Q: What does r2SCAN give for CaCdSnP2 in R-3m?
A: The formation energy is -0.64 eV per atom.